When the etch step (*O)Si(OH)3 + H2O(g) → *OH + Si(OH)4(g) (H2O breaking the last Si-O back bond, with a neighbouring group of the surface as the proton's relay; once the site has reacted with 1 H2O) on amorphous SiO2 (4.1 OH/nm²) (initial d(Si–O) = 1.61, 1.62, 1.63, 1.64 Å at one Si site, 1.45 nm² supercell) is calculated with ωB97M-V//r²SCAN+rVV10 (remark: r2SCAN+rVV10 missed its lab check on barriers; a higher saddle may lie on the way; one patch of a glass that a learned potential made; one site of one small amorphous model; the surface is metastable, as it has a lower form), the activation barrier (from the adsorbed state) is 1.47 eV and the overall barrier (largest rise from any state to a later one, desorption included) is 1.49 eV.